- Sr$_8$Sb$_5$Br [I$\bar{4}$, No. 82]: r²SCAN+rVV10 shifted to the HSE06 gap long-wavelength refractive index 2.87, optical dielectric constant 8.24, index of refraction at 589 nm 3.88, birefringence Δn at long wavelengths 0.052, double refraction for 589 nm light 0.016, E$_{onset}$ (direct absorption, α = 1/μm) 1.81 eV
- C22H38F6MnN8O4P [P-1]: r²SCAN+rVV10 net magnetization 0.05 μB/atom
- TlAgNpSe3 [Cmcm]: r²SCAN+rVV10 mean atomic volume 26.6 Å3/atom
- Sc$_6$FeSb$_2$ [P$\bar{6}$2m, No. 189]: DFT-r2SCAN calculated energy gap including spin-orbit interaction 0.00 eV
- Hf$_2$Sb$_2$S$_7$ [Imm2, No. 44]: r²SCAN with spin–orbit coupling r2SCAN gap with SOC 1.26 eV
- SrBr2 [Pnma]: r²SCAN+rVV10 bulk modulus B$_0$ 23 GPa
- Sr$_3$Y$_4$Te$_8$ [C2/m, No. 12]: r²SCAN+rVV10 ρλ figure of merit along the worst transport axis 40.0 ×10⁻¹⁶ Ω m²
- CaHgI4 [P2/m, monoclinic]: r²SCAN with spin–orbit coupling r2SCAN gap with SOC 1.37 eV
- Y$_5$IrAu$_2$ [Pbam, No. 55]: DFT-r2SCAN Fermi-level DOS including spin-orbit effects 0.71 per eV per atom
- ZrCu3Zn9 [C2/m]: DFT-r2SCAN number of electrons in occupied 4d states per Zr atom 3.8, band center ε_4d − E$_F$ of occupied Zr states -1.81 eV, number of electrons in occupied 3d states per Cu atom 9.8, band center ε_3d − E$_F$ of occupied Cu states -3.44 eV, number of electrons in occupied 3d states per Zn atom 10, band center ε_3d − E$_F$ of occupied Zn states -7.61 eV
- BaAcAgS$_3$ [Cmcm, No. 63]: r²SCAN+rVV10 distance between the nearest silver and sulfur atoms 2.54 Å, distance between the nearest actinium and sulfur atoms 2.98 Å, distance between the nearest barium and sulfur atoms 3.15 Å
- Ca$_3$AlTi$_2$Si$_3$O$_{14}$F [P$\bar{1}$, No. 2]: DFT-r2SCAN number of electrons in occupied 3p states per Al atom 0.6, Al 3p-band center vs. VBM (occupied states) -4.79 eV, number of electrons in occupied 3d states per Ti atom 1.9, Ti 3d-band center vs. VBM (occupied states) -3.01 eV, number of electrons in occupied 3p states per Si atom 0.9, Si 3p-band center vs. VBM (occupied states) -3.94 eV